crystal	symmetry	theory	result	measured
monoclinic BaSn2Bi	Cm, monoclinic	HSE06 hybrid DFT	calculated bandgap energy 0.0 eV	-
BaTa5O8	P4/m	r2SCAN meta-GGA	formation energy per atom -2.7 eV per atom	-
orthorhombic AlAsS4	I222, orthorhombic	r²SCAN+rVV10 shifted to the HSE06 gap	refractive index at 589 nm for light polarized along a 2.39; real part of the refractive index for E ∥ b at 589 nm 2.16; refractive index along the c axis at 589 nm 2.16	-
cubic Ra2ZnIrO6	Fm-3m, cubic	r2SCAN meta-GGA	main component V_zz of the EFG tensor at O 10.8 ×10²¹ V/m²; electric field gradient asymmetry η at the oxygen nucleus 0.00; absolute value of eQV_zz/h at the oxygen nucleus 6.67 MHz; highest zero-field quadrupole resonance frequency of the O nuclei 2.00 MHz	-
trigonal CoSO4	P3_121, trigonal	r²SCAN+U	paramagnetic Curie temperature θ_p -6.4 K	CoSO4 (phase not stated): Curie-Weiss temperature = -29.9 K (fit to data above 0 C, magnetic susceptibility)
hexagonal BaPtO3	P6_3mc, hexagonal	r2SCAN meta-GGA	in-plane (ab) hole effective mass 10 m₀; hole effective mass along c 1.3 m₀	-
orthorhombic KAgCr2O7	Pnma, orthorhombic	r2SCAN meta-GGA	average Bader charge of K 0.90 e; average Bader charge of Ag 0.92 e; average Bader charge of Cr 2.16 e; average Bader charge of O -0.88 e	-
monoclinic C4H3BrClN3	P2_1/c, monoclinic	r²SCAN+rVV10 shifted to the HSE06 gap	photon energy at which the direct absorption coefficient reaches 1 μm⁻¹ 4.27 eV; calculated blueshift of the absorption onset from the bandgap 0.14 eV; photon energy at which the direct absorption coefficient reaches 10 μm⁻¹ 4.35 eV; 589 nm absorption coefficient due to k-conserving transitions 0.00 per μm; ideal solar cell efficiency η (thickness L = 0.5 μm, direct absorption) 0.0 %	-